Computed values

## Li₂Ba₂ZrSe₄S in Cm, no. 8
r2SCAN results
mean bond length at the S site for 2-fold coordination: 2.588 Å
mean bond length at the Se site for 2-fold coordination: 2.548 Å

## Pb₃Zn₂SeSTe₃ in Cm, no. 8
PBEsol results
mean bond length at the S site for 2-fold coordination: 2.330 Å
mean bond length at the Se site for 2-fold coordination: 2.433 Å

## CaAl2Se3S in Ccc2
r2SCAN results
mean bond length at the S site for 2-fold coordination: 2.263 Å

## ordered SiSe₀.₅S₁.₅ in P2₁, no. 4
HSE06+D3 results
mean bond length at the S site for 2-fold coordination: 2.131 Å
mean bond length at the Se site for 2-fold coordination: 2.266 Å

## NaGaGeSe₂S₂ in C2, no. 5
r2SCAN results
mean bond length at the S site for 2-fold coordination: 2.253 Å
mean bond length at the Se site for 2-fold coordination: 2.392 Å

## ordered MgAu₂Se₂.₅S₁.₅ in P1, no. 1
HSE06 results
mean bond length at the S site for 2-fold coordination: 2.372 Å

## W₂SnSeS₄Te in Cm, no. 8
r2SCAN+rVV10 results
mean bond length at the S site for 2-fold coordination: 2.458 Å
mean bond length at the Se site for 2-fold coordination: 2.526 Å

## ordered InAlTe₂.₅S₀.₅ in Cm, no. 8
r2SCAN+D3(BJ) results
mean bond length at the S site for 2-fold coordination: 2.284 Å
mean bond length at the Te site for 2-fold coordination: 2.724 Å